Calculated properties

We ran r2SCAN-D4//ωB97X-D3(BJ) on gaseous MoF3Cl2⁻ (triplet, anion of: dichlorotrifluoromolybdenum) (remark: the singlet is spin-contaminated, so the true gap is probably about twice this) and found that its electronic energy of the singlet relative to the triplet is 0.38 eV.
We ran r2SCAN-D4//ωB97X-D3(BJ) on gaseous Ir(O)H (name: hydridooxoiridium) (remark: the singlet is spin-contaminated, so the true gap may differ much) and found that its electronic energy of the singlet relative to the triplet is 0.22 eV.
We ran r2SCAN-D4//ωB97X-D3(BJ) on gaseous RhHCl⁻ (triplet, anion of: chlorohydridorhodium) (remark: the singlet is spin-contaminated, so the true gap is probably about twice this) and found that its electronic energy of the singlet relative to the triplet is 0.36 eV.
When gaseous RuF2(NH2)⁻ (triplet, anion of: amidodifluororuthenium) is calculated with PBE0-D3(BJ)//ωB97X-D3(BJ) (remark: the singlet is spin-contaminated, so the true gap is probably about twice this), the electronic energy of the singlet relative to the triplet is 0.41 eV.